Simulation summary

TiN(001) on a LaScO3(100) substrate / r²SCAN+rVV10 / interfacial spacing d 2.00 Å
CoAl(110) on a baddeleyite-type HfO2(−111) substrate / r²SCAN+rVV10 / interfacial spacing d 1.35 Å
TiN(001) on an anatase-type TiO2(001) substrate / r²SCAN+rVV10 / interfacial spacing d 1.86 Å
Bi(0001) on a NaTaO3(001) substrate / r²SCAN+rVV10 / interfacial spacing d 2.68 Å
TiAl(101) on ZrO2(−111) (baddeleyite structure) / r²SCAN+rVV10 / interfacial spacing d 1.23 Å
Os(0001) on a ZnO(10−10) substrate / r²SCAN+rVV10 / interfacial spacing d 2.20 Å
Pt(001) on a Mg2SiO4(100) substrate / r²SCAN+rVV10 / interfacial spacing d 2.08 Å
Mo(110) on a baddeleyite-type ZrO2(001) substrate / r²SCAN+rVV10 / interfacial spacing d 1.53 Å
Sn(100) on a corundum-type In2O3(0001) substrate / r²SCAN+rVV10 / interfacial spacing d 2.18 Å
Cr(110) on LaOBr(001) (matlockite structure) / r²SCAN+rVV10 / interfacial spacing d 2.30 Å
Ru(0001) on LaOBr(001) (matlockite structure) / r²SCAN+rVV10 / interfacial spacing d 2.61 Å
Ir(111) on a BeAl2O4(101) substrate / r²SCAN+rVV10 / interfacial spacing d 1.75 Å
Cr(110) on an Y2Si2O7(110) substrate / r²SCAN+rVV10 / interfacial spacing d 1.89 Å
Al(111) on a NaF(001) substrate / r²SCAN+rVV10 / interfacial spacing d 2.39 Å
Rh(111) on a SrO(001) substrate / r²SCAN+rVV10 / interfacial spacing d 2.50 Å
Ni(001) on a corundum-type In2O3(0001) substrate / r²SCAN+rVV10 / interfacial spacing d 1.78 Å